DFT results

[HSEsol] TaNb3Al12 in P2/m, Al-site Ga (site 1 of 6), 1/24 substitution: density of states within about 0.4 eV of the Fermi level = 0.118 states/eV per atom